First-principles data

amorphous Ga-Zn oxide (Ga:Zn = 5:1), O atom (bonded to 2 Ga and 1 Zn; 2.72 Å from the defect) at interstitial H (charge -1; as H on metal; nearest metals Zn at 1.7 Å, Ga at 1.7 Å, Zn at 2.5 Å, Ga at 2.9 Å and Ga at 3.1 Å) / HSE06 on r²SCAN geometries (remark: such values missed their lab check; a learned potential made the glass; usually not the lowest form at this charge) / ¹⁷O C_Q -5.67 MHz
single adatom of Mn at a step of type A (square microfacet) on Hf(0001) / transition-state theory on RPBE with PBEsol's prefactor (remark: the same calculation in r2SCAN+rVV10 missed its lab check on barriers; functionals disagree on its spin; the slab's magnetism may be an artefact; the prefactor is assumed, and may be tenfold off) / push-out rate per path for descending the step at 25 °C 0.0034 s⁻¹ / push-out rate per path for descending the step at 100 °C 3.0 s⁻¹ / push-out rate per path for descending the step at 250 °C 6900 s⁻¹ / push-out rate per path for descending the step at 400 °C 510000 s⁻¹
gaseous BiS, name: bismuth monosulfide / binary-encounter-Bethe (BEB) theory on Hartree-Fock orbitals with an ωB97M-V threshold (remark: this method missed its lab check) / total electron-impact ionization cross section at the peak 8.97 Å²
single layer of NbOI2-type TaOCl2, with the ferroelectric distortion removed, ferroelectric-phase lattice kept / DFT-LDA (remark: not checked against measurements; it has no polar well) / relative energy vs. the polar state 0.0 meV per 8-atom cell
amorphous ternary oxide containing indium and gallium in a mole ratio of 1 to 2, In atom (bonded to 6 O; to 5 O without the defect; 3.48 Å from the defect) at an O vacancy (charge +2; the missing O was bonded to 2 In and 2 Ga; nearest metals In at 2.0 Å, Ga at 2.3 Å, Ga at 2.4 Å, In at 2.5 Å and In at 3.5 Å) / HSE06 on r²SCAN geometries (remark: such values missed their lab check, which had only other elements; a learned potential made the glass; the sign means little, as η is near 1) / ¹¹⁵In quadrupolar coupling constant C_Q -176 MHz
interstitial O near the SiO2/4H-SiC interfaces on both polar faces, 2.2 Å into the 4H-SiC from interface 2, the C face, (000-1), of 4H-SiC against SiO2, bonded to 3 Si at charge +2, bonded to 1 C + 2 Si at charge -2 / hybrid DFT (HSE06) (remark: one site in one model; a metastable level; involves a charge that breaks a bond of the interface's own; this method missed its lab check; includes rebonding) / vertical transition level for charge -1 to 0 above the VBM of 4H-SiC 0.46 eV / energy gained by relaxing the defect in charge state 0 from the geometry of charge state -1 2.52 eV / mass-weighted structural difference between the equilibrium geometries in charge states 0 and -1 14.8 amu^½ Å
amorphous In-Ga oxide (In:Ga = 1:1), O atom (bonded to 3 In and 1 Ga; 2.88 Å from the defect) at an O vacancy with one H 3.2 Å away (charge -1; as H on metal; the missing O was bonded to 3 In and 1 Ga; the metals nearest to the vacant site are Ga at 1.7 Å, In at 1.8 Å, In at 2.5 Å, Ga at 3.6 Å and Ga at 3.7 Å) / HSE06 on r²SCAN geometries (remark: such values missed their lab check; a learned potential made the glass; metals trap two of the electrons, and in HSE06 such forms are almost never as stable as charge +1) / ¹⁷O C_Q 2.79 MHz
hydroxylated (-111) face of monoclinic-phase HfO2 with singly coordinated OH at 2.3 nm⁻² and bridging OH at 2.3 nm⁻², band of the bend of OH bonded to two Hf (the higher in wavenumber of 2 such; one mode per cell) at the reacting site before the step O-HfCl3* + H2O → O-HfCl2(OH)* + HCl (earlier: HfCl4 binds at O-H and loses Cl as HCl), computational cell 1.3 nm² in area / DFT (PBEsol) (remark: not checked against measurements; rough, from few k-points) / integrated IR absorption intensity per cell, summed over both in-plane polarisations 230 km/mol
clean Si(100) (p(2×2), buckled dimers), one impact of a neutral 25 eV Ne atom, incidence: normal, impact parameters: 1.79 Å (first-layer Si) and 0.84 Å (Si, 1.4 Å deep), slab temperature: 0 K, depth origin: topmost host atom, positive downward / r²SCAN molecular dynamics (remark: one trajectory, not a mean) / nearest-neighbor distance dNN of the projectile at 25.1 fs 1.40 Å / nearest-neighbor distance dNN of the projectile at 28.5 fs 1.56 Å / nearest-neighbor distance dNN of the projectile at 50.1 fs 1.80 Å / nearest-neighbor distance dNN of the projectile at 87 fs 2.04 Å / nearest-neighbor distance dNN of the projectile at 128.5 fs 2.44 Å / nearest-neighbor distance dNN of the projectile at 167.9 fs 3.36 Å
decomposition of CH3OH* to CH2OH* + H* over Ru(10-15) in the presence of coadsorbed cyclopentadienyl (Cp) at 1.8 nm⁻², slab area 1.69 × 10⁻¹⁴ cm² per cell / optB88-vdW//rev-vdW-DF2 (remark: the same calculation in rev-vdW-DF2 missed its lab check on clean surfaces' barriers; the barrier may be too high, as the path starts above the reactants' lowest state) / barrier height from the adsorbed reactant to the transition state 0.80 eV / Ea,rev (from separately adsorbed products) 0.94 eV
clean W(110) surface, F atom (in F3W; bonded to W, and to W of the surface; one of 2 alike) of the adsorbed product of the step WF4* → WF3* + F* (earlier: WF6 dissociates at its bond to F, then the fragment gives F to the face), surface concentration Γ = 0.88 nm⁻² / PBEsol ΔSCF on r²SCAN+rVV10 geometries (remark: its lab check passed, but had no case like this; the product may have lower forms) / F 1s binding energy (referenced to the Fermi level, calibrated to one measured line) 684.75 eV
OSG (SiCOH) with a Si-CH2-Si to Si-O-Si ratio of 1:3 (Si32C16O48H32 cell), reaction Si-O + CH3OH → Si-OCH3 + H-O of one molecule with one Si-O bond, for one 1.63 Å Si–O bond chosen for its low-energy transition state, attacked Si coordinated by 4 O, leaving O by 2 Si, Si–O–Si angle 134° / r²SCAN on r²SCAN+rVV10 geometries (remark: not checked against measurements; the glass is a bond-switching model) / energy of the pre-reaction complex relative to the gas-phase molecule and the bare glass -0.25 eV
fluorinated anatase TiO2(101), with 5.2 terminal F and 5.2 bridging F per nm², after adsorbing 1.7 HF per nm², periodic surface cell, 1.16 nm² in area / r²SCAN+rVV10 (remark: a rebuilt layer, which a real surface needn't reach) / shift of the vacuum level from the unmodified surface, relative to the potential deep in the slab -0.85 eV
polar orthorhombic HfO2 (space group Pca2_1) with 9.38% of the cations replaced by Sc and 9.38% by V, 0 GPa, one Hf26Sc3V3O64 quasirandom supercell, spatially uniform +P to −P switching, tetragonal pathway / r²SCAN+rVV10 (remark: this method missed its lab check; the tetragonal structure is distorted; real films switch at far lower fields) / homogeneous-switching coercive field from the path's steepest slope, forward 38.9 MV/cm / intrinsic coercive field from max. dE/dP along the path, backward switching 34.6 MV/cm
regular Si-Si bond with added H and OH near the interface of Si4O5N2 on Si(001), z = 0.1 Å into amorphous Si4O5N2, with z = 0 at interface 2 / DFT (r2SCAN) (remark: one site in one model; shallow levels aren't counted; a lower structure may be missing; its depth differs with its charge) / stable charge state throughout the Si band gap 0.00 e
Ge(100)-2×1 saturated with one SH and one H per dimer (SH groups aligned on one side of the row), band of the Ge-S stretch of SH bonded to Ge (2 modes per cell) at the reacting site before the step S-H* + MoO2Cl2 → S-MoO2Cl* + HCl, computational cell 1.3 nm² in area / DFT (PBEsol) / intensity-weighted average harmonic wavenumber 371 1/cm
second transition state of Si-Ge bond rupture in the wet etching of SiGe by aqueous HF2⁻ (cluster model SiH2(GeH3)-GeH3), 1 further explicit water, etchant at 1 mol/L, associative path; at this point: Si-Ge breaks and 2 H transfers / B3LYP-D4/C-PCM / d(Si–Ge) for the bond to the leaving group 3.825 Å / magnitude of the unstable-mode frequency 1518 1/cm
O vacancy with 2 N in place of 2 O beside it near the interface of amorphous SiO2 on amorphous InGaZnO4, z = 0.7 Å into amorphous InGaZnO4, with z = 0 at interface 2 / HISS (remark: one site in one model; shallow levels aren't counted; its depth differs with its charge) / stable charge state q at EF = EV (amorphous InGaZnO4) 3 e / stable charge state at the CBM of amorphous InGaZnO4 0.00 e
α-In2Se3-type monolayer of Al2Se2Te (Se-Al-Se-Al-Te from the bottom), polar AbBaC stacking held at the lattice of the polar form, whose tetrahedral metal is at the bottom / DFT (r2SCAN) (remark: not checked against measurements) / relative energy (polar phase set to zero) 7.24 meV per 5-atom cell
H2O2-mediated oxidation of the Si–Si bond of Si(OH)3-Si(GeH3)3 (a molecular model of SiGe) in water, 1 M etchant, +3 explicit H2O, multi-step oxidation / PBE0-D3(BJ)/SMD//B3LYP-D4 (remark: this method missed its lab check; the change with temperature is unreliable) / log10(k_Eyring/s⁻¹) per bond at 80 °C with 1 mol/L etchant -1.2
amorphous-phase La2Hf2O7, reaction La-O + NH3 → La-NH2 + H-O of one molecule with one La-O bond, lowest located in a site search for this bond type / PBE0-D3(BJ) on r²SCAN+rVV10 geometries (remark: the same calculation in r2SCAN+rVV10 missed its lab check on reaction energies; a learned potential made the glass; the search is unsure in glasses with a metal; the energy may include a settling of the glass) / energy of the product minus that of the free molecule plus the empty glass -0.28 eV
free-standing (01-11) film of 6 cation layers cut from hexagonal (P-3m1) La2O3, Cl-substituted ending, 1 times 2 Cl in place of one O, per face per 55 Å² cell, 2×1, hkl relative to a 3.9 Å × 3.9 Å × 6.1 Å cell / r²SCAN+rVV10 (remark: not checked against measurements) / ⟨M–Cl⟩ bond length of 2-coordinated surface Cl atoms 2.87 Å / average Bader charge of surface Cl_2c -0.76 e / ⟨M–Cl⟩ bond length of 3-coordinated surface Cl atoms 2.97 Å / average Bader charge of surface Cl_3c -0.77 e / ⟨M–O⟩ bond length of 3-coordinated surface O atoms 2.36 Å / average Bader charge of surface O_3c -1.35 e
adsorbate-free GaAs(001)-β2(2×4), reaction Sb(CH3)3(g) → Sb(CH3)2* + CH3* (dissociative adsorption; Sb(CH3)2 goes to the As atom and CH3 to the Ga atom) at a threefold atom at the trench's edge and the dimer atom that it bears (bare Ga and bare As), slab model with a 2.55 nm² lateral cell / r²SCAN+rVV10 / zero-point energy correction to the activation energy from the adsorbed state -0.04 eV / zero-point vibrational contribution to the energy of the activated complex, relative to the separated reactants 0.01 eV / ΔE_ZPE of adsorption, prior to reaction 0.06 eV / ZPE(product) − ZPE(separated reactants) 0.03 eV
Mg-doped 3C-SiC (F-43m) with 6.25% of the C sites substituted (3.0×10²¹ cm⁻³), without spin-orbit coupling, r2SCAN cell size and shape kept as before doping, periodically spaced neutral dopants, local point group 3m / DFT (r2SCAN) (remark: not checked against measurements; another form is close in energy, and other methods may prefer it; other states lie between the host-like edges) / computed doped-minus-undoped band gap difference using the host-like band edges 0.199 eV